Simulation summary

[PET-OMat-S (machine-learned potential)] tetragonal HfTiZnCu (P4mm): softest optical mode frequency at q = 0 (negative if unstable) = 124.9 cm^-1
[r2SCAN meta-GGA] Ba4Pd4Te3Se (Imm2), +1% biaxial strain in the (010) plane: softest optical mode frequency at q = 0 (negative if unstable) = 45.98 cm^-1
[rigid-ion Morse (force field)] γ-nickel orthosilicate, +3% (111) biaxial strain: softest optical mode frequency at q = 0 (negative if unstable) = 136.1 cm^-1
[PET-OMat-S (machine-learned potential)] SrNbNiAs2 (I-4m2): softest optical mode frequency at q = 0 (negative if unstable) = 82.47 cm^-1
[PET-OMat-S (machine-learned potential)] orthorhombic CaCuIn₂ (Cmcm), at a pressure of 2 GPa: softest optical mode frequency at q = 0 (negative if unstable) = 68.59 cm^-1
[PET-MAD-S 1.6 (machine-learned potential)] triclinic Ga₆N₂P₂SbAs (P1): softest optical mode frequency at q = 0 (negative if unstable) = 71.59 cm^-1
[DFT (PBEsol)] cubic spinel germanium nitride: softest optical mode frequency at q = 0 (negative if unstable) = 150.2 cm^-1, Tr(κL)/3 at 300 K = 48.12 W m-1 K-1, orientation-averaged phonon thermal conductivity at 300 K for isotopically pure material = 51.47 W m-1 K-1
[rVV10] hexagonal WSSe (P-6m2): softest optical mode frequency at q = 0 (negative if unstable) = 22.59 cm^-1
[DFT (PBEsol)] tetragonal CsRbLi₂Te₂ (P4mm): softest optical mode frequency at q = 0 (negative if unstable) = 53.15 cm^-1, average ε∞ = 4.724, Tr(κL)/3 at 300 K = 1.114 W m-1 K-1, in-plane (⊥ c) lattice thermal conductivity at 300 K = 1.401 W m-1 K-1, c-axis phonon thermal conductivity κph at T = 300 K = 0.541 W m-1 K-1, orientation-averaged phonon thermal conductivity at 300 K for isotopically pure material = 1.129 W m-1 K-1
[DFT (PBEsol)] orthorhombic Zn₃Te₂Se (Immm): softest optical mode frequency at q = 0 (negative if unstable) = -51.54 cm^-1
[r2SCAN meta-GGA] rhombohedral CaGeF₆ (R-3): softest optical mode frequency at q = 0 (negative if unstable) = 96.53 cm^-1, average ε∞ = 1.971, orientationally averaged refractive index in the long-wavelength limit = 1.404, extraordinary minus ordinary refractive index = 0.007
[HSE06 hybrid DFT] rhombohedral AuBiS₂ (R-3m), (0001) biaxial strain, ε∥ = +1.5%, ε⊥ = 0: softest optical mode frequency at q = 0 (negative if unstable) = 32.28 cm^-1
[r2SCAN meta-GGA] tetragonal Ag₂CdGeS₄ (I-42m), +2% strain along the [100] axis, no transverse cell relaxation: softest optical mode frequency at q = 0 (negative if unstable) = 36.86 cm^-1
[MACE-MPA-0 (machine-learned potential)] rhombohedral BaLaNO (R3m), (10-10) biaxial strain, ε∥ = +1.5%, ε⊥ = 0: softest optical mode frequency at q = 0 (negative if unstable) = 31.08 cm^-1
[DFT (PBEsol)] cubic PtCu₃ (Pm-3m), +3% strain along the [110] axis, no transverse cell relaxation: softest optical mode frequency at q = 0 (negative if unstable) = 130.7 cm^-1
[SevenNet-0 (machine-learned potential)] trigonal In₂SiSTe₂ (P3m1): softest optical mode frequency at q = 0 (negative if unstable) = -26.85 cm^-1
[PET-OMAD-S (machine-learned potential)] tetragonal BeCdGe₂P₄ (I-4): softest optical mode frequency at q = 0 (negative if unstable) = 88.53 cm^-1, Tr(κL)/3 at 300 K = 17.61 W m-1 K-1, in-plane (⊥ c) lattice thermal conductivity at 300 K = 18.69 W m-1 K-1, c-axis phonon thermal conductivity κph at T = 300 K = 15.46 W m-1 K-1, orientation-averaged phonon thermal conductivity at 300 K for isotopically pure material = 18.97 W m-1 K-1
[r2SCAN meta-GGA] Ga5As2Sb3 (Imm2): softest optical mode frequency at q = 0 (negative if unstable) = 52.83 cm^-1
[r2SCAN+D3(BJ)] Hf2TiSe3Te3 (P3m1), at 1.5 GPa: softest optical mode frequency at q = 0 (negative if unstable) = 22.38 cm^-1
[r2SCAN meta-GGA] monoclinic In₃AlAs₄ (Pm): softest optical mode frequency at q = 0 (negative if unstable) = 43.97 cm^-1
[DFT (PBEsol)] rhombohedral CdO (cadmium oxide) (R3m): softest optical mode frequency at q = 0 (negative if unstable) = 43.91 cm^-1
[r2SCAN meta-GGA] tetragonal CdCuOS (P4/nmm), -1.5% (100) biaxial strain: softest optical mode frequency at q = 0 (negative if unstable) = 21.21 cm^-1
[HSE12] tetragonal TiIrRhAl (I-4m2): softest optical mode frequency at q = 0 (negative if unstable) = 146.7 cm^-1
[PET-OMAD-S (machine-learned potential)] orthorhombic IrB₂ (iridium diboride) (Pmmn): softest optical mode frequency at q = 0 (negative if unstable) = 86.31 cm^-1